Simulation summary

With r2SCAN meta-GGA, we obtain for Ti2HfN (Cmmm, No. 65) a G of 102 GPa and a Young's modulus of 251 GPa.